Calculated properties

crystal & symmetry & method & remark & formation enthalpy [eV/atom] \\
\hline
Nb$_{5}$VSn$_{2}$ & No. 115 & r²SCAN+SOC & - & -0.2 \\
Zr$_{4}$PbGe & No. 74 & HSE06 & - & -0.5 \\
MgZrNi$_{2}$ & No. 123 & GAM & - & -0.2 \\
HfZr4Zn & P4/mmm & HSE06 & doubtful: it includes the strain energy of another functional's geometry & 0.0 \\
Pd$_{3}$Si$_{2}$ & No. 166 & r²SCAN & - & -0.3 \\
Ag2Cu3Ge & R-3m & r²SCAN & - & 0.0 \\
BaSrBiF & No. 129 & r²SCAN+D3(BJ) & - & -2.2 \\
Zr$_{3}$RhIn$_{3}$Ge$_{2}$ & No. 189 & r²SCAN+SOC & doubtful: it includes the strain energy of another functional's geometry & -0.5 \\
BeSe2 & C2/m & SCAN+rVV10 & - & -0.3 \\
K2SnHfSe4 & P2/m & PET-MAD-S 1.6 (machine-learned potential) & - & -1.3 \\
MgTiRhAl & F-43m & PET-OMAD-S (machine-learned potential) & - & -0.5 \\
TiMnRhGe & No. 216 & SCAN & - & -0.7 \\
Ti$_{3}$C$_{2}$ & No. 166 & r²SCAN & - & -0.9 \\
BaMgAl & No. 139 & PET-OMAD-S (machine-learned potential) & - & -0.1 \\
CaRhZn2 & R3m & r²SCAN+SOC & - & -0.4 \\
TaNb2W2Mo & Amm2 & LDA & doubtful: it includes the strain energy of another functional's geometry & -0.1 \\